Relaxed structures from a DFT study of a Ga vacancy near the interface of Al2O3 on As-terminated In0.5Ga0.5As(001)

They can include metastable forms and reference structures, such as a clean host or a free molecule. Learned potentials proposed many of the starting structures, and made any amorphous part.

A periodic cell (Al58As56Ga23H4In24O81, charge -1), relaxed in r2SCAN:
246
Lattice="11.849 0 0 0 11.7451 0 -0.5169 -0.4714 31.2563" pbc="T T T"
As 7.973 2.094 0.178
As 4.148 4.76 0.22
As 8.114 7.735 0.209
H 5.275 5.781 0.277
As 10.862 5.204 0.406
As 1.214 1.042 0.544
As 0.933 6.837 0.506
As 9.666 9.617 0.494
As 3.587 9.421 0.665
Ga 8.643 -0.018 1.421
In 5.927 8.83 1.612
In 0.158 3.254 1.65
In 5.844 3.143 1.775
Ga 2.887 11.473 1.818
Ga 8.974 6.046 1.866
Ga 2.785 5.918 1.959
In 11.744 8.739 1.988
As 10.909 0.916 2.121
As 4.302 1.4 3.082
As 7.728 4.325 3.127
As 4.431 7.255 3.25
As 7.46 10.357 3.156
As 1.604 4.381 3.448
As 1.59 10.115 3.4
As 10.211 7.335 3.516
In -0.053 -0.025 4.59
In 6.045 5.694 4.629
Ga 3.007 2.823 4.709
Ga 8.787 8.861 4.746
In 5.934 0.106 4.758
Ga 3.039 8.654 4.754
In 11.726 5.731 4.969
As 7.663 1.601 6.002
As 1.501 1.456 6.129
As 9.954 4.201 6.063
As 4.298 10.277 6.13
As 10.153 10.357 6.141
As 4.369 4.304 6.154
As 1.583 7.281 6.201
As 7.44 7.328 6.164
Ga 2.874 -0.048 7.592
Ga 8.705 0.06 7.57
In 5.972 2.782 7.585
In 11.685 2.972 7.562
Ga 2.935 5.765 7.595
Ga 8.883 5.809 7.569
In -0.074 8.808 7.583
In 5.844 8.781 7.64
As 4.262 1.411 9.071
As 10.167 1.416 9.062
As 1.526 4.335 9.055
As 7.444 4.387 9.077
As 4.248 7.257 9.067
As 10.162 7.329 9.07
As 1.524 10.239 9.09
As 7.465 10.254 9.085
In -0.106 -0.042 10.535
Ga 2.879 2.874 10.515
Ga 8.815 2.901 10.492
In -0.116 5.792 10.501
Ga 2.865 8.697 10.518
In 5.848 -0.063 10.564
In 5.811 5.792 10.559
Ga 8.8 8.787 10.557
As 1.478 1.457 11.989
As 7.451 1.479 12.004
As 10.166 4.298 12.026
As 1.453 7.247 11.993
As 7.399 7.295 12.001
As 4.27 10.127 11.978
As 4.207 4.318 12.054
As 10.175 10.244 12.051
Ga 2.866 -0.098 13.29
Ga 8.736 5.775 13.394
Ga 8.829 0.046 13.466
In 5.861 2.894 13.537
Ga 2.744 5.741 13.469
In -0.113 8.709 13.503
In -0.101 2.861 13.576
In 5.828 8.698 13.573
As 4.198 1.303 14.786
As 1.505 10.304 14.818
As 4.075 7.183 14.931
As 10.039 7.197 14.883
As 7.486 10.322 14.885
As 7.377 4.476 15.046
As 10.186 1.408 15.132
As 1.447 4.31 15.135
In 5.683 -0.163 16.344
Ga 8.855 8.84 16.322
Ga 2.904 8.903 16.285
Ga 2.827 2.579 16.392
Ga 8.742 2.979 16.449
In 11.574 5.822 16.494
In -0.042 -0.184 16.588
In 5.566 5.763 16.565
As 0.811 8.016 17.511
As 6.639 8.01 17.518
H 8.453 0.38 17.736
As 7.344 1.416 17.739
As 2.145 0.65 17.788
As 4.578 3.562 17.772
As 10.709 9.518 17.943
As 4.739 9.655 17.881
As 9.989 4.532 18.238
H 1.149 7.74 18.964
Al 2.969 3.927 19.427
O 1.365 4.634 19.747
O 9.544 -0.284 19.757
O 6.845 5.868 19.822
Al -0.209 3.716 19.853
Al 6.885 7.811 19.912
O -0.056 1.924 19.967
Al 8.605 5.684 19.966
Al 1.533 1.036 20.082
Al 7.41 1.727 20.166
O 6.892 9.566 20.242
O 4.422 0.327 20.35
O 8.741 7.454 20.402
Al 10.349 1.012 20.499
O 9.083 2.299 20.522
Al 8.262 10.643 20.536
O 3.771 5.133 20.57
Al 5.535 10.773 20.566
O 2.689 2.49 20.681
O 6.041 2.769 20.711
Al 4.442 1.942 20.777
O 7.042 0.146 20.898
Al 5.431 5.707 20.862
Al 2.081 5.81 21.036
O 5.405 7.472 21.08
O 1.093 -0.15 21.276
O 2.582 7.491 21.404
O 11.094 3.834 21.579
O 8.692 4.928 21.6
O 0.332 6.364 21.585
Al 9.794 8.216 21.664
O -0.359 8.864 21.842
O 9.076 9.839 21.892
Al 9.281 3.292 22.009
Al 4.098 8.275 22.005
O 4.663 9.995 21.999
O 10.449 0.695 22.283
O 6.187 5.096 22.401
Al 1.029 7.823 22.381
Al 0.6 10.373 22.365
O 4.359 2.627 22.512
Al 6.125 3.297 22.464
O 1.927 4.734 22.499
O 7.74 2.516 22.645
Al 0.128 4.963 22.613
Al 2.648 3.163 22.721
Al 7.866 5.866 22.914
O 9.227 7.132 22.992
O 1.87 9.365 23.043
Al 9.684 10.814 23.227
Al 11.356 1.809 23.334
O 1.182 2.381 23.304
Al 4.72 10.935 23.564
O 5.819 0.704 23.739
O 10.047 2.965 23.663
O 4.048 7.676 23.714
O 11.36 10.683 23.826
O 8.399 -0.027 23.997
Al 7.403 1.434 24.002
O 3.461 0.472 24.121
O 1.189 7.246 24.073
O 7.029 7.017 24.232
O 6.058 3.108 24.313
O 11.387 5.134 24.298
Al 4.565 1.903 24.428
O 8.252 4.814 24.37
O 6.056 9.962 24.362
O 8.992 9.394 24.547
O 3.153 3.255 24.616
Al 8.749 7.67 24.634
Al 2.523 8.514 24.564
Al 5.331 7.134 24.786
Al 9.899 4.265 24.882
O 3.69 9.926 24.854
O -0.098 1.355 25.014
Al 7.639 10.4 24.953
Al 6.624 4.584 25.106
Al 1.465 2.352 25.207
O 5.056 5.428 25.274
Al 0.771 6.029 25.302
Al -0.19 -0.334 25.402
Al 2.952 -0.339 25.683
O 7.827 1.608 25.79
Al 3.541 4.556 25.822
O 2.421 5.844 25.939
O 9.511 6.887 25.954
Al 5.243 9.805 25.99
O 1.281 10.711 26.002
O 0.901 3.636 26.238
O 2.385 1.262 26.29
O 4.863 1.935 26.258
O 5.255 8.043 26.312
O 2.163 8.38 26.324
O 9.786 3.4 26.411
O 10.244 -0.035 26.463
Al 9.462 1.603 26.566
O 7.025 10.218 26.589
Al 6.486 2.276 26.749
O 6.773 4.037 26.748
O 0.243 6.656 26.868
O 4.339 11.071 26.883
Al 10.54 7.456 27.239
O 11.079 9.17 27.252
Al 1.066 9.473 27.352
O 3.41 3.791 27.467
Al 2.051 6.907 27.493
Al 3.426 1.977 27.552
Al 1.015 3.606 27.983
Al 5.121 7.557 28.043
Al 10.51 10.727 27.965
Al 9.608 3.646 28.244
O 3.748 6.465 28.248
O 9.307 1.871 28.327
Al 6.684 4.784 28.349
O 8.323 8.403 28.327
Al 7.591 9.955 28.258
O 6.815 1.94 28.404
O 6.511 6.519 28.412
O 0.304 11.056 28.474
O 1.734 2.048 28.641
O 11.256 4.017 28.67
O 1.583 5.215 28.728
O 1.705 8.393 28.676
O 8.953 11.051 28.697
Al 4.666 11.165 28.653
O 8.394 4.836 28.768
O 10.272 6.684 28.831
O 4.611 9.107 28.757
O 4.372 1.279 28.918
Al 3.518 4.838 28.999
O 6.452 11.101 29.021
Al 8.374 6.807 29.08
Al 7.938 0.758 29.189
O 5.352 4.02 29.187
O 2.855 10.993 29.172
Al 1.422 0.38 29.348
Al -0.249 5.598 29.505
Al 2.988 9.229 29.595
Al 5.61 2.293 29.706
H 9.697 9.224 30.344

A periodic cell (Al58As56Ga23H4In24O81, charge -1), relaxed in r2SCAN:
246
Lattice="11.849 0 0 0 11.7451 0 -0.5169 -0.4714 31.2563" pbc="T T T"
As 4.063 4.696 0.184
As 8.112 7.838 0.232
As 0.899 0.764 0.272
As 7.929 2.028 0.275
As 10.59 4.92 0.369
H 5.154 5.734 0.388
As 0.643 6.565 0.509
As 3.381 9.39 0.657
As 9.549 9.812 0.746
In 0.2 2.987 1.35
In 5.704 8.65 1.528
In 5.755 3.055 1.743
Ga 2.642 11.507 1.692
Ga 8.857 5.993 1.836
Ga 2.564 5.705 1.922
In 11.641 8.654 1.932
Ga 8.401 -0.001 2.05
As 4.16 1.303 3.014
As 7.481 4.414 3.109
As 4.09 7.195 3.184
As 7.146 9.978 3.254
As 1.392 4.108 3.372
As 1.287 10.23 3.355
As 10.114 7.24 3.494
As 9.351 1.511 3.861
In 5.763 5.715 4.563
In 11.372 -0.066 4.724
Ga 2.848 2.638 4.675
Ga 2.731 8.664 4.677
In 5.659 11.575 4.652
Ga 8.634 8.645 4.811
In 11.584 5.565 4.871
As 7.632 1.169 5.827
As 1.379 1.264 6.133
As 9.877 4.078 6.099
As 4.243 4.158 6.067
As 1.479 7.084 6.132
As 7.291 7.129 6.198
As 4.109 10.111 6.162
As 10.102 9.998 6.257
In 5.996 2.76 7.417
In 11.651 2.852 7.548
Ga 2.866 5.626 7.565
Ga 8.811 5.687 7.585
In 5.744 8.652 7.627
Ga 8.751 11.518 7.584
Ga 2.774 11.586 7.611
In -0.082 8.541 7.655
As 4.288 1.31 8.961
As 10.113 1.277 9.026
As 1.471 4.221 9.052
As 7.408 4.234 9.064
As 4.163 7.124 9.054
As 10.089 7.163 9.126
As 1.464 10.092 9.105
As 7.36 10.127 9.086
Ga 8.77 2.74 10.486
Ga 2.884 2.766 10.455
In -0.165 5.646 10.539
In 5.746 5.663 10.528
Ga 2.813 8.575 10.532
In -0.161 11.578 10.524
In 5.783 -0.151 10.558
Ga 8.739 8.674 10.555
As 1.464 1.346 11.935
As 7.399 1.363 12.009
As 10.114 4.146 12.028
As 4.169 4.199 12.043
As 1.405 7.13 12.005
As 7.341 7.167 11.979
As 4.226 10.021 11.97
As 10.115 10.14 12.043
Ga 2.833 -0.19 13.281
Ga 8.7 5.664 13.377
Ga 8.795 -0.051 13.469
In 5.834 2.805 13.541
Ga 2.713 5.631 13.469
In -0.152 8.622 13.494
In -0.105 2.741 13.561
In 5.794 8.597 13.562
As 4.169 1.217 14.783
As 1.461 10.226 14.804
As 4.045 7.084 14.92
As 9.998 7.105 14.855
As 7.447 10.234 14.875
As 7.351 4.39 15.045
As 10.167 1.313 15.129
As 1.42 4.208 15.131
In 5.659 -0.238 16.349
Ga 8.815 8.747 16.3
Ga 2.882 8.83 16.254
Ga 2.809 2.487 16.407
Ga 8.732 2.903 16.447
In 11.551 5.752 16.466
In 5.554 5.695 16.57
In -0.062 11.483 16.604
As 0.782 7.945 17.488
As 6.609 7.955 17.51
H 8.447 0.309 17.745
As 2.134 0.562 17.798
As 7.341 1.348 17.755
As 4.567 3.5 17.77
As 10.668 9.433 17.917
As 4.688 9.581 17.857
As 9.989 4.515 18.249
H 1.11 7.652 18.94
Al 3.005 3.971 19.434
O 9.625 -0.235 19.75
O 1.405 4.684 19.752
O 6.883 5.908 19.834
Al -0.17 3.768 19.865
Al 6.924 7.858 19.906
O -0.003 1.981 19.966
Al 8.639 5.721 19.978
Al 1.572 1.075 20.081
Al 7.469 1.759 20.181
O 6.946 9.632 20.187
O 4.532 0.379 20.318
O 8.778 7.5 20.402
Al 10.407 1.067 20.507
O 9.133 2.346 20.533
Al 8.341 10.684 20.515
O 2.741 2.518 20.646
O 3.821 5.186 20.552
Al 5.634 10.844 20.624
Al 4.502 1.998 20.745
O 6.111 2.814 20.71
Al 5.475 5.766 20.878
O 7.138 0.184 20.95
Al 2.13 5.865 21.036
O 5.456 7.534 21.088
O 1.136 -0.092 21.292
O 2.636 7.543 21.404
O 11.146 3.883 21.595
O 8.741 4.975 21.613
O 0.386 6.411 21.596
Al 9.845 8.262 21.662
O -0.306 8.915 21.84
O 9.128 9.888 21.886
Al 9.334 3.339 22.028
Al 4.146 8.34 22.011
O 4.735 10.059 22.014
O 10.501 0.76 22.289
O 6.234 5.148 22.408
Al 1.083 7.878 22.38
Al 0.646 10.426 22.376
O 4.413 2.683 22.489
Al 6.179 3.346 22.465
O 1.993 4.793 22.499
Al 0.189 5.009 22.63
O 7.796 2.573 22.664
Al 2.716 3.225 22.745
Al 7.917 5.915 22.928
O 9.279 7.183 22.99
O 1.934 9.424 23.03
Al 9.728 10.872 23.227
Al 11.415 1.87 23.34
O 1.238 2.458 23.303
Al 4.785 11 23.581
O 10.103 3.023 23.688
O 4.101 7.74 23.718
O 5.884 0.766 23.756
O 11.402 10.734 23.827
O 8.464 0.046 24.019
Al 7.464 1.505 24.035
O 3.526 0.54 24.124
O 1.232 7.325 24.078
O 7.082 7.085 24.227
O 6.106 3.17 24.317
O 11.439 5.196 24.313
Al 4.633 1.962 24.449
O 8.302 4.871 24.394
O 6.124 10.025 24.368
O 9.047 9.458 24.531
O 3.224 3.315 24.618
Al 8.801 7.736 24.625
Al 2.579 8.589 24.563
Al 5.389 7.203 24.792
Al 9.954 4.319 24.915
O 3.76 9.992 24.851
O -0.012 1.399 25.002
Al 7.704 10.467 24.96
Al 6.672 4.635 25.126
Al 1.527 2.401 25.212
O 5.11 5.496 25.275
Al 0.806 6.119 25.311
Al -0.14 -0.278 25.405
Al 3.014 -0.278 25.683
O 7.879 1.679 25.829
Al 3.592 4.631 25.816
O 2.46 5.91 25.932
O 9.567 6.969 25.947
O 1.35 10.756 25.947
Al 5.312 9.868 25.995
O 0.965 3.688 26.237
O 2.457 1.319 26.297
O 4.934 1.988 26.275
O 5.316 8.111 26.323
O 2.234 8.446 26.32
O 10.311 0.065 26.484
O 9.844 3.472 26.46
Al 9.505 1.685 26.628
O 7.099 10.272 26.593
Al 6.544 2.337 26.805
O 6.805 4.103 26.774
O 0.281 6.743 26.883
O 4.403 11.123 26.89
Al 10.564 7.568 27.244
O 11.135 9.269 27.244
Al 1.128 9.557 27.338
O 3.487 3.868 27.458
Al 2.122 6.982 27.483
Al 3.493 2.048 27.559
Al 1.092 3.678 27.974
Al 10.608 10.832 27.987
Al 5.18 7.637 28.061
O 3.819 6.532 28.243
Al 9.678 3.724 28.331
O 8.441 8.474 28.317
Al 7.688 10.021 28.254
O 9.369 1.948 28.393
Al 6.742 4.876 28.365
O 6.575 6.614 28.432
O 0.441 11.138 28.393
O 6.888 2.023 28.464
O 1.83 2.145 28.629
O 11.346 4.113 28.685
O 1.655 5.328 28.682
O 1.751 8.457 28.66
O 9.035 11.126 28.714
Al 4.734 11.227 28.663
O 8.453 4.943 28.761
O 10.344 6.771 28.835
O 4.661 9.168 28.798
O 4.449 1.352 28.918
Al 3.606 4.903 28.989
O 6.528 11.153 29.011
Al 8.444 6.893 29.107
O 5.411 4.114 29.223
O 2.946 11.063 29.194
Al 7.979 0.802 29.256
Al 1.52 0.476 29.357
Al -0.105 5.737 29.378
Al 3.018 9.296 29.605
Al 5.663 2.371 29.753
H 9.455 9.671 30.593

A periodic cell (Al58As56Ga23H4In24O81, charge +1), relaxed in r2SCAN:
246
Lattice="11.849 0 0 0 11.7451 0 -0.5169 -0.4714 31.2563" pbc="T T T"
As 7.944 2.122 0.24
As 4.173 4.769 0.221
As 0.981 0.809 0.27
As 8.082 7.872 0.3
As 10.701 4.983 0.38
H 5.284 5.794 0.389
As 0.736 6.631 0.47
As 3.504 9.454 0.679
As 9.581 9.813 0.709
In 0.024 2.895 1.493
In 5.729 2.982 1.686
In 5.807 8.906 1.696
Ga 2.711 11.562 1.662
Ga 8.488 0.103 1.808
Ga 9.064 6.094 1.83
Ga 2.667 5.81 1.888
In 11.73 8.725 1.859
As 7.451 4.541 3.048
As 4.215 1.334 3.106
As 10.122 1.549 3.085
As 4.218 7.257 3.2
As 1.463 4.193 3.264
As 1.402 10.221 3.327
As 7.212 10.426 3.421
As 10.165 7.413 3.513
Ga 2.88 2.784 4.637
As 8.562 2.869 4.55
In 11.594 -0.018 4.691
In 5.712 5.735 4.706
In 11.749 5.72 4.7
Ga 2.825 8.7 4.688
Ga 8.61 8.817 4.768
In 5.796 0.308 5.072
As 10.044 4.247 6.039
As 1.492 1.306 6.119
As 4.161 10.202 6.131
As 4.236 4.149 6.169
As 1.497 7.176 6.154
As 7.298 7.235 6.153
As 10.048 10.209 6.193
In 5.834 2.329 7.284
In 11.677 2.736 7.52
Ga 2.818 5.648 7.595
Ga 8.614 5.671 7.568
In 11.665 8.595 7.61
In 5.666 8.662 7.609
Ga 2.76 11.523 7.654
Ga 8.894 11.312 7.982
As 7.254 4.042 8.875
As 1.382 4.229 9.028
As 10.016 7.119 9.04
As 4.15 1.265 9.062
As 10.085 1.328 9.08
As 4.129 7.12 9.062
As 1.387 10.063 9.099
As 7.259 10.045 9.188
In 5.702 5.56 10.45
Ga 2.768 2.754 10.487
Ga 8.662 2.783 10.493
In 11.61 5.653 10.531
Ga 2.755 8.554 10.542
In 5.7 -0.149 10.639
Ga 8.68 8.563 10.6
In 11.665 11.54 10.581
As 1.387 1.34 11.977
As 7.355 1.36 12.014
As 10.048 4.147 12.009
As 4.108 4.174 12.019
As 1.346 7.112 11.993
As 7.259 7.066 11.959
As 4.154 9.985 11.989
As 10.051 10.089 12.027
Ga 2.776 11.532 13.303
Ga 8.641 5.628 13.398
Ga 8.741 -0.082 13.473
Ga 2.662 5.609 13.461
In -0.202 8.598 13.507
In -0.194 2.732 13.583
In 5.772 2.792 13.553
In 5.733 8.543 13.559
As 4.119 1.197 14.781
As 9.944 7.081 14.847
As 1.401 10.207 14.807
As 3.987 7.049 14.915
As 7.383 10.198 14.851
As 10.105 1.282 15.132
As 1.365 4.193 15.114
As 7.3 4.363 15.053
Ga 2.835 8.81 16.246
Ga 8.757 8.723 16.291
Ga 2.76 2.474 16.405
In 5.611 11.486 16.353
Ga 8.679 2.875 16.465
In 11.507 5.739 16.464
In 5.505 5.678 16.579
In -0.108 11.467 16.622
As 0.734 7.93 17.477
As 6.565 7.937 17.501
H 8.409 0.274 17.74
As 4.537 3.478 17.746
As 2.105 0.538 17.785
As 7.302 1.311 17.766
As 4.636 9.553 17.839
As 10.61 9.411 17.903
As 9.971 4.485 18.236
H 1.055 7.639 18.929
Al 3.004 3.966 19.436
O 9.626 -0.241 19.734
O 1.403 4.68 19.747
O 6.875 5.908 19.821
Al -0.167 3.758 19.857
Al 6.917 7.858 19.901
O 0.002 1.972 19.959
Al 8.63 5.719 19.964
Al 1.574 1.063 20.078
Al 7.467 1.749 20.194
O 6.941 9.636 20.164
O 4.546 0.365 20.303
O 8.773 7.496 20.395
Al 10.408 1.06 20.495
O 9.135 2.341 20.515
O 3.821 5.181 20.547
Al 8.348 10.676 20.507
O 2.748 2.504 20.633
O 6.103 2.807 20.701
Al 5.652 10.846 20.652
Al 4.502 1.978 20.751
Al 5.473 5.767 20.875
O 7.152 0.176 20.973
Al 2.131 5.861 21.036
O 5.457 7.536 21.087
O 1.154 -0.104 21.291
O 2.639 7.535 21.418
O 11.148 3.882 21.584
O 8.743 4.972 21.594
O 0.388 6.41 21.6
Al 9.855 8.255 21.653
O -0.298 8.91 21.852
O 9.134 9.879 21.877
Al 9.339 3.337 22.007
Al 4.148 8.337 22.017
O 4.745 10.055 22.025
O 10.506 0.751 22.275
O 6.241 5.148 22.402
Al 1.085 7.866 22.404
Al 0.662 10.418 22.376
O 4.415 2.671 22.491
Al 6.181 3.347 22.456
O 1.989 4.778 22.493
O 7.798 2.57 22.642
Al 0.187 5.006 22.624
Al 2.718 3.217 22.746
Al 7.93 5.917 22.911
O 9.295 7.176 22.984
O 1.938 9.411 23.048
Al 9.743 10.862 23.216
Al 11.416 1.856 23.335
O 1.246 2.434 23.31
Al 4.799 10.994 23.588
O 10.104 3.013 23.668
O 4.112 7.741 23.726
O 5.899 0.763 23.751
O 11.419 10.751 23.825
O 8.483 0.037 24.013
Al 7.485 1.494 24.01
O 3.541 0.534 24.122
O 1.242 7.302 24.105
O 7.099 7.078 24.228
O 6.117 3.175 24.31
O -0.4 5.184 24.314
Al 4.645 1.961 24.433
O 8.32 4.873 24.375
O 6.14 10.022 24.377
O 9.065 9.453 24.529
O 3.231 3.322 24.612
Al 8.82 7.731 24.619
Al 2.589 8.579 24.572
Al 5.407 7.211 24.79
Al 9.962 4.31 24.886
O 3.771 9.988 24.862
O -0.037 1.427 25.025
Al 7.724 10.464 24.963
Al 6.687 4.652 25.099
Al 1.528 2.416 25.209
O 5.127 5.505 25.269
Al 0.832 6.07 25.336
Al -0.126 -0.267 25.403
Al 3.024 -0.275 25.677
O 7.911 1.687 25.804
Al 3.618 4.636 25.804
O 2.5 5.927 25.952
O 9.581 6.987 25.962
Al 5.326 9.872 25.998
O 1.359 10.769 25.959
O 0.994 3.729 26.23
O 2.462 1.33 26.283
O 4.951 1.991 26.262
O 5.342 8.113 26.328
O 2.24 8.46 26.335
O 9.87 3.478 26.439
O 10.323 0.048 26.488
Al 9.543 1.684 26.592
O 7.117 10.288 26.602
Al 6.569 2.354 26.755
O 6.835 4.119 26.75
O 0.314 6.705 26.929
O 4.419 11.134 26.889
Al 10.607 7.563 27.238
O 11.162 9.261 27.274
O 3.524 3.874 27.449
Al 1.152 9.576 27.36
Al 3.512 2.056 27.531
Al 2.17 7.005 27.481
Al 1.116 3.681 27.974
Al 10.63 10.834 27.995
Al 5.225 7.645 28.063
Al 9.702 3.737 28.28
Al 6.771 4.867 28.347
O 3.855 6.551 28.261
Al 7.691 10.053 28.267
O 9.391 1.96 28.367
O 6.91 2.051 28.425
O 6.608 6.604 28.448
O 8.4 8.502 28.396
O 0.463 11.144 28.408
O 1.855 2.152 28.616
O 11.362 4.135 28.671
O 1.707 5.301 28.713
O 1.795 8.465 28.682
O 9.058 11.143 28.73
Al 4.758 11.246 28.652
O 8.476 4.934 28.771
O 10.341 6.79 28.837
O 4.717 9.182 28.803
O 4.458 1.364 28.905
Al 3.633 4.911 28.971
O 6.553 11.209 29.022
Al 8.445 6.894 29.098
Al 8.014 0.84 29.201
O 5.434 4.121 29.215
O 2.981 11.064 29.195
Al -0.074 5.768 29.324
Al 1.559 0.485 29.352
Al 3.075 9.304 29.604
Al 5.68 2.379 29.691
H 9.419 9.625 30.533

A periodic cell (Al58As56Ga23H4In24O81, charge +1), relaxed in r2SCAN:
246
Lattice="11.849 0 0 0 11.7451 0 -0.5169 -0.4714 31.2563" pbc="T T T"
As 4.217 4.556 0.181
As 0.969 0.655 0.25
As 8.161 7.601 0.277
As 10.646 4.759 0.371
H 5.323 5.576 0.41
As 0.74 6.371 0.428
As 8.457 1.85 0.518
As 3.553 9.318 0.633
As 9.698 9.512 0.634
In 0.275 2.849 1.328
In 5.907 8.709 1.513
In 6.05 2.647 1.566
Ga 2.744 11.413 1.631
In 11.803 8.466 1.811
Ga 2.676 5.61 1.897
Ga 9.069 5.851 1.932
Ga 9.075 11.574 2.015
As 4.188 1.292 2.951
As 4.208 7.157 3.108
As 7.397 4.344 3.187
As 1.376 10.094 3.242
As 7.369 10.146 3.203
As 1.428 4.071 3.33
As 10.175 7.279 3.516
In 11.189 11.58 4.118
As 8.831 2.794 4.613
Ga 2.79 8.612 4.633
In 5.716 11.628 4.568
Ga 2.831 2.61 4.662
In 5.642 5.671 4.704
In 11.689 5.615 4.78
Ga 8.617 8.696 4.792
As 1.217 1.135 5.846
As 7.302 1.425 6.077
As 4.093 4.152 6.145
As 1.443 7.164 6.144
As 7.222 7.192 6.149
As 4.126 10.148 6.073
As 10.033 10.22 6.094
As 9.963 4.256 6.241
In 11.701 2.664 7.508
In 11.645 8.694 7.545
Ga 2.647 11.562 7.48
Ga 8.694 -0.09 7.567
Ga 2.758 5.68 7.597
In 5.674 8.703 7.631
In 5.701 2.803 7.675
Ga 8.572 5.793 7.658
As 4.05 1.264 9.006
As 10.053 1.325 9.043
As 1.348 4.232 9.008
As 4.102 7.16 9.047
As 10.02 7.239 9.04
As 7.305 10.201 9.031
As 7.286 4.285 9.123
As 1.385 10.121 9.051
In 11.634 -0.152 10.532
In 5.693 -0.135 10.549
Ga 2.734 2.783 10.484
Ga 8.703 2.803 10.512
In 11.582 5.697 10.5
Ga 2.736 8.608 10.515
Ga 8.661 8.726 10.53
In 5.656 5.739 10.598
As 1.358 1.373 11.966
As 7.32 1.392 11.978
As 4.075 4.213 12.028
As 10.048 4.207 12.021
As 1.328 7.154 11.966
As 7.282 7.237 11.984
As 4.147 10.041 11.959
As 10.047 10.157 12.023
Ga 2.767 -0.163 13.284
Ga 8.63 5.71 13.385
Ga 8.721 -0.025 13.457
In 5.763 2.831 13.539
Ga 2.637 5.657 13.461
In -0.217 8.641 13.49
In -0.192 2.788 13.585
In 5.723 8.643 13.582
As 4.111 1.237 14.776
As 1.4 10.245 14.792
As 3.98 7.103 14.904
As 9.943 7.129 14.857
As 7.384 10.271 14.874
As 7.289 4.416 15.033
As 10.095 1.335 15.118
As 1.36 4.243 15.126
Ga 2.827 8.853 16.247
Ga 8.754 8.774 16.297
In 5.598 -0.208 16.366
Ga 2.76 2.518 16.404
Ga 8.672 2.926 16.451
In 11.498 5.78 16.48
In -0.114 -0.235 16.601
In 5.494 5.721 16.567
As 0.731 7.974 17.48
As 6.563 7.97 17.508
H 8.408 0.318 17.724
As 4.537 3.516 17.746
As 2.096 0.581 17.783
As 7.302 1.357 17.76
As 4.636 9.589 17.847
As 10.612 9.462 17.904
As 9.971 4.511 18.25
H 1.058 7.689 18.933
Al 3.003 3.973 19.444
O 9.604 -0.226 19.744
O 1.401 4.683 19.762
O 6.876 5.914 19.833
Al -0.172 3.765 19.868
Al 6.913 7.862 19.91
O -0.005 1.977 19.974
Al 8.631 5.727 19.989
Al 1.569 1.069 20.089
Al 7.464 1.756 20.188
O 6.934 9.638 20.183
O 4.526 0.37 20.316
O 8.769 7.507 20.412
Al 10.397 1.068 20.504
O 9.126 2.351 20.529
Al 8.334 10.684 20.522
O 3.82 5.182 20.564
Al 5.635 10.847 20.65
O 2.747 2.515 20.658
O 6.105 2.813 20.71
Al 4.505 1.983 20.765
Al 5.475 5.766 20.887
O 7.133 0.186 20.968
Al 2.129 5.864 21.051
O 5.453 7.535 21.093
O 1.147 -0.101 21.301
O 2.634 7.539 21.431
O 11.143 3.881 21.599
O 8.739 4.978 21.622
O 0.386 6.41 21.609
Al 9.844 8.269 21.673
O -0.306 8.912 21.863
O 9.125 9.897 21.897
Al 9.33 3.337 22.026
Al 4.149 8.335 22.024
O 4.742 10.056 22.036
O 10.497 0.759 22.285
O 6.237 5.148 22.418
Al 1.077 7.865 22.415
Al 0.651 10.42 22.387
O 4.424 2.67 22.502
Al 6.185 3.346 22.467
O 1.988 4.78 22.51
Al 0.183 5.007 22.635
O 7.798 2.57 22.674
Al 2.723 3.212 22.729
Al 7.923 5.922 22.941
O 9.298 7.184 23.002
O 1.926 9.411 23.063
Al 9.728 10.891 23.234
Al 11.419 1.862 23.339
O 1.252 2.438 23.309
Al 4.803 10.996 23.6
O 10.102 3.011 23.683
O 4.115 7.732 23.733
O 5.897 0.759 23.781
O 11.408 10.759 23.835
O 8.487 0.075 24.061
O 3.542 0.539 24.137
Al 7.461 1.522 24.069
O 1.243 7.289 24.113
O 7.102 7.103 24.22
O 6.124 3.154 24.326
O 11.442 5.181 24.326
O 8.312 4.874 24.413
O 6.145 10.034 24.398
Al 4.651 1.957 24.466
O 9.055 9.478 24.549
O 3.245 3.316 24.624
Al 8.812 7.755 24.626
Al 2.592 8.573 24.571
Al 5.416 7.199 24.792
Al 9.961 4.299 24.904
O 3.77 9.987 24.869
O -0.022 1.429 25.025
Al 7.72 10.491 24.998
Al 6.698 4.597 25.15
Al 1.535 2.42 25.198
O 5.157 5.49 25.302
Al 0.846 6.043 25.34
Al -0.129 -0.257 25.41
Al 3.019 -0.275 25.68
Al 3.628 4.633 25.808
O 7.863 1.647 25.906
O 2.522 5.936 25.95
O 9.567 7.006 25.973
Al 5.321 9.875 26.009
O 1.356 10.775 25.963
O 1.003 3.749 26.21
O 2.46 1.335 26.285
O 4.968 1.993 26.316
O 5.338 8.114 26.319
O 2.234 8.466 26.329
O 10.329 0.057 26.509
O 9.866 3.455 26.453
Al 9.517 1.669 26.636
O 7.103 10.296 26.636
O 6.852 4.062 26.797
Al 6.564 2.307 26.927
O 0.322 6.689 26.937
O 4.413 11.145 26.898
Al 10.619 7.564 27.224
O 11.16 9.261 27.267
Al 1.146 9.577 27.352
Al 3.499 2.056 27.532
O 3.495 3.873 27.456
Al 2.189 7.019 27.467
Al 1.136 3.685 27.956
Al 5.245 7.655 28.049
Al 10.623 10.825 28.006
Al 9.711 3.733 28.301
Al 6.792 4.887 28.348
O 3.861 6.578 28.26
Al 7.684 10.078 28.303
O 9.365 1.966 28.401
O 6.631 6.618 28.401
O 8.379 8.522 28.448
O 0.464 11.129 28.405
O 1.833 2.143 28.618
O -0.47 4.145 28.649
O 6.886 2.109 28.659
O 1.726 5.316 28.692
O 1.792 8.466 28.671
Al 4.763 11.255 28.662
O 8.497 4.948 28.764
O 10.358 6.804 28.828
O 4.739 9.198 28.783
O 9.064 11.147 28.755
O 4.434 1.382 28.92
Al 3.627 4.941 28.963
Al 8.461 6.89 29.087
O 6.552 11.249 29.065
O 5.407 4.209 29.182
O 2.989 11.061 29.209
Al 1.556 0.469 29.338
Al 8.043 0.84 29.336
Al -0.04 5.789 29.253
Al 3.09 9.29 29.584
Al 5.514 2.5 29.767
H 9.525 9.318 30.453
